First-principles data

GGA-PBEsol predicts that Sn₂TiWSe₈ [No. 12] has an average volume per atom of 24.6 A^3/atom.